Crystal & System & Method & Remark & Log10 of the rate constant of the reaction from the adsorbed state in s⁻¹ (250 °C) \\
\hline
amorphous Si$_3$N$_4$ with 4.3×10¹⁴ cm⁻² NH$_2$ and 4.3×10¹⁴ cm⁻² NH & reaction N-H* + Ru(C6H6)(chd) → N-Ru(C6H6)(chd·H)* (Ru(C6H6)(chd) = (benzene)(1,3-cyclohexadiene)ruthenium) at a full inhibitor layer of acetylacetone (enol) (bound by Hacac + NH2* → C5H7O2* + NH3; 3.4 per nm²), less one molecule per cell,, cell footprint 1.16 nm², gas pressure set to 10 Pa & transition-state theory on HSE06-D3(BJ)//r2SCAN+rVV10 & not checked against measurements; a spectator ligand has slipped on or left its metal; an unconfirmed saddle; its edge-sharing tetrahedra may be unusually reactive; one patch of a glass that a learned potential made; the slab has a lower form; with estimated vibrations & -13.6 \\
dried amorphous SiO2, with strained, exposed Si and 1.4 free OH per nm² & reaction O-H* + SiHCl3 → O-SiHCl2* + HCl, 1.45 nm² cell, gas at 10 Pa & transition-state theory on rev-vdW-DF2//r2SCAN+rVV10 & this method missed its lab check on sticking probabilities; a higher saddle may lie on the way; one patch of a glass that a learned potential made; the slab has a lower form; with estimated vibrations & 3.0 \\
amorphous Al$_2$O$_3$ with 7.2 OH/nm² & reaction O-H* + MoCp2H2 → O-MoH2(C5H5)* + CpH (MoCp2H2 = bis(cyclopentadienyl)dihydridomolybdenum) at a full inhibitor layer of acetic acid (bound by AcOH + OH* → C2H3O2* + H2O; 5.4 per nm²), less one molecule per cell,, cell footprint 1.11 nm², gas pressure set to 10 Pa & transition-state theory on optB88-vdW//r2SCAN+rVV10 & not checked against measurements; a higher saddle may lie on the way; an unconfirmed saddle; one patch of a glass that a learned potential made; the reference layer relaxed to a lower form; the slab has a lower form; with estimated vibrations & -23.6 \\
amorphous HfO$_2$ with 6.7 OH/nm² & reaction O-[C4H12NSi]* + HfI4 → O-HfI3* + [C4H12NSi]I at a full inhibitor layer of bis(dimethylamino)dimethylsilane (bound by SiMe2(NMe2)2 + H* → SiC4H12N* + C2H7N; 1.7 per nm²), cell footprint 1.19 nm², gas pressure set to 10 Pa & transition-state theory on ωB97M-V//r2SCAN+rVV10 & not checked against measurements; an unconfirmed saddle; one patch of a glass that a learned potential made; with estimated vibrations & -4.7 \\
amorphous Ta$_2$O$_5$ with 4.7 OH/nm² & reaction Ru(tmm)(CO)3 → Ru(tmm)(CO)2* + CO (Ru(tmm)(CO)3 = tricarbonyl(trimethylenemethane)ruthenium) at a full inhibitor layer of trimethoxy(propyl)silane (bound by Si(nPr)(OMe)3 + H* → SiC5H13O2* + CH4O; 1.6 per nm²), less one molecule per cell,, cell footprint 1.27 nm², gas pressure set to 10 Pa & transition-state theory on rev-vdW-DF2//r2SCAN+rVV10 & not checked against measurements; an unconfirmed saddle; one patch of a glass that a learned potential made; the slab has a lower form; with estimated vibrations & -2.4 \\
H/Si(100)-(2×1) at one H per dimer atom & reaction Si-H* + Ru(tmm)(CO)3 → Si-Ru(CO)3(tmm·H)* (Ru(tmm)(CO)3 = tricarbonyl(trimethylenemethane)ruthenium) at a full inhibitor layer of butylphosphonic acid (bound by BuPO3H2 + H* → PC4H10O3* + H2; 5.1 per nm²), less one molecule per cell,, cell footprint 1.18 nm², gas pressure set to 10 Pa & transition-state theory on rev-vdW-DF2//r2SCAN+rVV10 & not checked against measurements; a surface atom is drawn up, over an unknown barrier; from a constrained structure, not a true saddle; other bonds change too; with estimated vibrations & -39.5 \\
clean (110) surface of tungsten & reaction HfCp2Cl2 → Hf(C5H5)2Cl* + Cl* (HfCp2Cl2 = dichlorobis(cyclopentadienyl)hafnium) at a full inhibitor layer of acetic acid (bound by AcOH → C2H3O2* + ½ H2; 7.4 per nm²), cell footprint 1.48 nm², gas pressure set to 10 Pa & transition-state theory on rev-vdW-DF2//r2SCAN+rVV10 & not checked against measurements; from a constrained structure, not a true saddle; with estimated vibrations & -49.3 \\
clean (110) surface of molybdenum & reaction Mo(NtBu)2(NMe2)2 → Mo(NtBu)(NMe2)2* + NtBu* (Mo(NtBu)2(NMe2)2 = bis(tert-butylimido)bis(dimethylamido)molybdenum) at a full inhibitor layer of butanal (bound by butanal → C4H7O* + ½ H2; 5.9 per nm²), less one molecule per cell,, cell footprint 1.54 nm², gas pressure set to 10 Pa & transition-state theory on optB88-vdW//r2SCAN+rVV10 & not checked against measurements; a structure isn't fully relaxed; a surface atom is drawn up, over an unknown barrier; from a constrained structure, not a true saddle; its electronic state is in doubt; with estimated vibrations & -52.4 \\
bare Ru(0001) & reaction Ru(dmbd)(CO)3 → C9H9O3Ru* + H* (by C-H scission; Ru(dmbd)(CO)3 = tricarbonyl(2,3-dimethylbutadiene)ruthenium) at a full inhibitor layer of pyridine (bound by pyridine → pyridine*; 2.5 per nm²), 1.57 nm² cell, gas at 10 Pa & transition-state theory on rev-vdW-DF2//r2SCAN+rVV10 & not checked against measurements; with estimated vibrations & -7.3 \\
bare TiN(100) & reaction Ru(PhEt)(Et-chd) → Ru(PhEt)* + Et-chd* (Ru(PhEt)(Et-chd) = (1-ethyl-1,4-cyclohexadiene)(ethylbenzene)ruthenium) at a full inhibitor layer of ethanol (bound by EtOH → C2H5O* + ½ H2; 6.7 per nm²), less one molecule per cell,, 1.78 nm² cell, gas at 10 Pa & transition-state theory on rev-vdW-DF2//r2SCAN+rVV10 & not checked against measurements; from a constrained structure, not a true saddle; its electronic state is in doubt; with estimated vibrations & -41.6 \\
bare Cu(111) & reaction [C2H5O]* + RuCp2 → C5H5* + [C2H5O]Ru(C5H5) (RuCp2 = bis(cyclopentadienyl)ruthenium) at a full inhibitor layer of ethanol (bound by EtOH → C2H5O* + ½ H2; 4.7 per nm²), 1.48 nm² cell, gas at 10 Pa & transition-state theory on optB88-vdW//r2SCAN+rVV10 & not checked against measurements; a lower path may exist; an inhibitor lifts off the surface, over an unknown barrier; from a constrained structure, not a true saddle; the true top may be higher; with estimated vibrations & -13.8 \\
monoclinic ZrO$_2$(-111), hydroxylated (4.5 bridging OH per nm²) & reaction O-H* + Ru(EtCp)2 → O-Ru(EtCp)* + EtCpH (Ru(EtCp)2 = bis(ethylcyclopentadienyl)ruthenium) at a full inhibitor layer of butanal (bound by butanal + H* → C4H9O*; 3.0 per nm²), cell footprint 1.33 nm², gas pressure set to 10 Pa & transition-state theory on optB88-vdW//r2SCAN+rVV10 & not checked against measurements; from a constrained structure, not a true saddle; with estimated vibrations & -22.2 \\
OH-covered Cu$_2$O(100) (5.6 bridging OH per nm²), a model for native Cu oxide & reaction O-H* + Ru(EtCp)(NC4H4) → O-Ru(NC4H4)* + EtCpH (Ru(EtCp)(NC4H4) = (ethylcyclopentadienyl)(pyrrolyl)ruthenium), cell footprint 1.43 nm², gas pressure set to 10 Pa & transition-state theory on optB88-vdW//r2SCAN+rVV10 & r2SCAN+rVV10 missed its lab check on sticking probabilities; a lower path may exist; with estimated vibrations & -5.9 \\